Simulation summary

[LDA] orthorhombic GaPd2Mg (No. 63) (remark: doubtful: it includes the strain energy of another functional's geometry): enthalpy of formation = -0.72 eV per atom
[r²SCAN] rhombohedral MgBaS2O8 (No. 148): enthalpy of formation = -2.29 eV per atom
[MS-PBEl] tetragonal CuFeS (No. 129): enthalpy of formation = 0.07 eV per atom
[r2SCAN+SOC] rhombohedral ZnIr3Y2 (No. 166): enthalpy of formation = -0.79 eV per atom
[MS1] tetragonal ordered BiOBr0.5I0.5 (No. 99) (remark: doubtful: it includes the strain energy of another functional's geometry): enthalpy of formation = -1.02 eV per atom
[BEEF-vdW] cubic Co3HfB (No. 221): enthalpy of formation = -0.42 eV per atom
[HSE06] cubic AuNaSe (No. 216): enthalpy of formation = -0.50 eV per atom
[r2SCAN+D3(BJ)] AsP3O4F4 (P1) (remark: doubtful: it relaxed to a cell whose proportions differ from the given one's by over 8%): enthalpy of formation = -1.94 eV per atom
[MS-B86bl] tetragonal Nb2ZrN (No. 129): enthalpy of formation = -0.79 eV per atom
[PET-OMAD-S (machine-learned potential)] trigonal Al3In3Sb5As (No. 156): enthalpy of formation = -0.11 eV per atom
[PBEsol] cubic ordered LaSb0.25As0.75 (No. 221): enthalpy of formation = -1.43 eV per atom
[BEEF-vdW] Pb2Si3 (R-3m): enthalpy of formation = 0.45 eV per atom
[PET-OMAD-S (machine-learned potential)] Sr6S5Se (C2/m): enthalpy of formation = -2.18 eV per atom
[PBEsol] Hf2CSe MAX phase: enthalpy of formation = -1.25 eV per atom
[LDA] Ge2BiSbTe5 (R3m): enthalpy of formation = -0.10 eV per atom
[PBEsol] YAu5 (P6/mmm): enthalpy of formation = -0.38 eV per atom
[PBEsol] triclinic Nb5TaAs2P4 (No. 1): enthalpy of formation = -0.96 eV per atom
[AM05] orthorhombic Al4Fe3MnY2C2 (No. 69) (remark: doubtful: it includes the strain energy of another functional's geometry): enthalpy of formation = -0.37 eV per atom
[HSE06] RbCdBiBr3Cl3 (P1): enthalpy of formation = -1.29 eV per atom
[SOGGA] tetragonal IrBa2H5 (No. 107): enthalpy of formation = -0.58 eV per atom
[r²SCAN] tetragonal TiCaBaSe4 (No. 125): enthalpy of formation = -1.81 eV per atom
[HSE06] SrAgAuGe2 (I-4m2): enthalpy of formation = -0.42 eV per atom
[r²SCAN] trigonal PtZr3S3Se5 (No. 156) (remark: doubtful: it includes the strain energy of another functional's geometry): enthalpy of formation = -1.35 eV per atom
[LDA] rhombohedral Zn3Hg4Se2Te5 (No. 160): enthalpy of formation = -0.26 eV per atom